GGA-PBEsol gives a sheet of TiBr₃ a work function of 4.87 eV.

r²SCAN predicts that a sheet of NiFePBr (-0.8% uniaxial strain in its plane, at right angles to a shortest lattice vector) (remark: doubtful) has a work function of 4.89 eV.